Calculated properties

Within binary-encounter-Bethe (BEB) theory on G0W0 levels//ωB97X-D3(BJ), gaseous GeHFCl (name: chlorofluorogermyl radical) (remark: not checked against measurements) is found to have a total ionisation cross section σ_ion for 10 eV electrons of 0.0100 Å², a total ionisation cross section σ_ion for 12 eV electrons of 0.174 Å², a total ionisation cross section σ_ion for 15 eV electrons of 0.950 Å², a total ionisation cross section σ_ion for 20 eV electrons of 2.75 Å², a total ionisation cross section σ_ion for 30 eV electrons of 5.34 Å² and a total ionisation cross section σ_ion for 50 eV electrons of 7.46 Å².

An In atom (with a share of the trapped electrons; neighbours O at 2.12, 2.14, 2.30 and 2.37 Å; nearest metal In at 2.87 Å; 1.69 Å from the defect) at an O vacancy with one H 4.0 Å away (charge -1; as H on metal; the missing O was bonded to 2 In and 2 Zn; the metals nearest to the vacant site are In at 1.3 Å, In at 1.7 Å, In at 2.8 Å, Zn at 3.8 Å and Ga at 3.8 Å) in amorphous In-Ga-Zn oxide (In:Ga:Zn = 3:1:2) was studied in r2SCAN (remark: not checked against measurements; a learned potential made the glass; metals trap two of the electrons, and in HSE06 such forms are almost never as stable as charge +1; without the cell's charged background, about 0.2 eV higher per unit of positive charge; with the core hole its sign may differ), where its In 1s binding energy shift without final-state effects, relative to the In average in the defect-free film equals 0.20 eV and its initial-state contribution to the In 1s binding energy shift, referenced to the same atom with no defect present equals 0.45 eV.

O trapped at a vacancy of N in Ta5N6 (P63/mcm) (O next to 5 Ta and 1 N) was studied in RPBE on rescaled r2SCAN geometries (remark: not checked against measurements; the real crystal is probably full of vacancies, unlike this ideal one), where its interstitial O–vacancy binding energy without zero-point correction (positive = attractive) equals 4.26 eV and its trapping energy of interstitial oxygen at the vacancy (positive if trapping is favourable, including r2SCAN zero-point energy) equals 4.29 eV.

Within PBEsol ΔSCF on r2SCAN+rVV10 geometries, an N atom (bonded to H and 2 Si, and to Hf of the surface) of intact adsorbed SiMe3(NHSiMe3) on amorphous HfO2 with 6.7 F per nm² (coverage 0.84 per nm²) (remark: not checked against measurements; one small patch, and a learned potential made the glass; the surface is metastable, as it has a lower form) is found to have a N 1s CLS vs. N bonded to H and 2 Si in gas-phase SiMe3(NHSiMe3) of 0.86 eV.

the gas-phase dissociation Co(CO)2(NO)(NMe3)⁺ → Co(CO)2(NO) + NMe3⁺ was studied in ωB97M-V//ωB97X-D3(BJ) (remark: not checked against measurements; spin-contaminated), where its D(0 K) equals 2.29 eV.

Within HSE06, Sb incorporated on the N sublattice in wurtzite AlN (spin state with total moment 2 μB for defect charge +2 and 1 μB for defect charge +1) (remark: the spin is unsure) is found to have a (2+/+) thermodynamic transition level above the valence band edge of 1.39 eV and a (2+/+) thermodynamic transition level below the conduction band edge of 4.20 eV.

Within rev-vdW-DF2, an adlayer of atomic Cu on Al/Cu-terminated η2-CuAl(001) (axes b < c < a) (supercell area of 1.23 nm²) is found to have a Φ at 23.5 adsorbates per nm² of 4.61 eV and a layer-averaged Bader charge of the adsorbates at a surface density of 23.5 nm⁻² of -0.21 e.

A PKA on the O sublattice of N2OSi2 (sinoite structure, axes c < b < a, PKA bonded to 2 Si, 200-atom supercell, 0 K, recoil about 3° off [001] and 79° from the nearest bond direction, impact parameter 0.2 Å to the O atom 4.8 Å ahead, single trajectory at 17.2 eV PKA energy) was studied in RPBE on r2SCAN geometries (remark: not checked against measurements), where its stored energy of the relaxed damage equals 7.80 eV.

Within r2SCAN, Os migration by the vacancy mechanism in MoC (P-6m2) (on Mo's site, paired with a vacancy of Mo) (remark: not checked against measurements; activation energies built on it missed their lab check) is found to have a migration energy along [001] of 3.39 eV, an upper bound on the 3D migration barrier of 4.20 eV and a peak energy of the highest impurity–vacancy exchange step, measured from the most strongly bound impurity–vacancy pair of 2.77 eV.

the ligand exchange Co(acac)2 + SiCl4 → Co(acac)Cl + SiCl3OC(CH3)(CHC(CH3)(O)) in the gas phase (acac: acetylacetonate) was studied in transition-state theory with Eckart tunneling on PBE0-D3(BJ)//ωB97X-D3(BJ) (remark: not checked against measurements), where its log10 rate constant (cm3 molecule-1 s-1, 100 °C, high-P limit) equals -19.9, its log10 rate constant (cm3 molecule-1 s-1, 200 °C, high-P limit) equals -18.9, its log10 rate constant (cm3 molecule-1 s-1, 300 °C, high-P limit) equals -18.2 and its log10 rate constant (cm3 molecule-1 s-1, 400 °C, high-P limit) equals -17.7.

Within PBEsol, Cl at the Σ3 (112)[1-10] symmetric tilt grain boundary in bcc W (one solute atom per 0.74 nm²) (remark: only its sign in r2SCAN was checked against measurements) is found to have a Rice-Wang change in work of separation per solute atom, solute left in its as-cleaved position (negative if embrittling) of -5.26 eV.

One NO molecule in porous carbon-doped oxide (SiCOH) with a methyl-to-silicon ratio of 2:3 (Si27C18O45H54 supercell) (lowest-energy site in one cell, centered 3.07 Å from the nearest atom of the pristine glass, shortest contact O–H 2.78 Å) was studied in r2SCAN+rVV10 (remark: not checked against measurements; the glass is a bond-switching model; the search can miss sites where the gas takes an electron or reacts), where its E(host + dissolved gas) − E(host) − E(free gas) equals -0.26 eV and its zero-point vibrational energy (ZPVE) correction to the solution energy equals 0.02 eV.

the aqueous cleavage of the Si-O bond of Si(NH2)3-OSiH3 (a cluster model of silicon oxynitride) by HO2⁻ (keeping its O-O bond) (with 3 extra explicit water molecules and 1 M etchant, via an associative route) was studied in ωB97M-V/SMD//B3LYP-D4 (remark: this method missed its lab check), where its G(reactant complex) − G(separated reactants) at 25 °C equals 16.8 kJ mol⁻¹, its Gibbs free energy of the first transition state (Si-O bond formation and H transfer) relative to the separated reactants at 25 °C equals 53.4 kJ mol⁻¹, its G(first intermediate, adduct) − G(separated reactants) at 25 °C equals 14.9 kJ mol⁻¹, its free energy of the hydrogen-transfer transition state TS2 with respect to the isolated reactants at 25 °C equals 22.8 kJ mol⁻¹, its free energy of intermediate 2 (an adduct) with respect to the isolated reactants at 25 °C equals -12.4 kJ mol⁻¹ and its Gibbs energy of the third activated complex (Si-O bond forming) minus the summed Gibbs energies of the individual reactants at 25 °C equals 50.5 kJ mol⁻¹.

Within PBEsol on r2SCAN+rVV10 geometries, a Pca2_1 ZrO2 (100) slab in vacuum (6 cation layers) (c-axis polarization, clean 1×2 cell, 2 substitutional Lu on Zr and 1 O vacancy per 51 Å² cell, dopants at mid-thickness) (remark: not checked against measurements; the doped film is only metastable; includes a rearrangement of a face) is found to have a lutetium dissolution energy (bixbyite Lu2O3 in, monoclinic ZrO2 out) of 0.473 eV per Lu and a size of the change in the vacuum-level discontinuity caused by doping of 0.26 eV.

Within HSE06, Ru in an interstitial position in sapphire (Al2O3) (charge +1, spin 1/2, about Ci symmetry, nucleus: Al with 6 O at 1.84 to 1.97 Å, 3.67 Å from the atom with the most spin, mean of 2 alike) (remark: the isotropic part lacks core polarization) is found to have a ²⁷Al principal hyperfine constant A_ii (smallest in magnitude) of 1.14 MHz, a principal ²⁷Al hyperfine coupling of second-largest magnitude of 1.21 MHz and a principal ²⁷Al hyperfine coupling of largest magnitude of 2.35 MHz.

Within LAK + Landauer transport, Ta at the Σ7 (321)[-111] symmetric tilt grain boundary in fcc Cu (substituting for Cu, 1.05 solute atoms per nm²) (remark: the same calculation in r2SCAN missed its lab check on pure metals' clean boundaries; may not be converged) is found to have a segregation-induced change in GB specific resistance of 0.178 fΩ m², a resistance-area product of 0.340 fΩ m², a mean electron reflection probability of 28.0 % and a Landauer conductance per unit area of 0.8224 ×10¹⁵ S/m².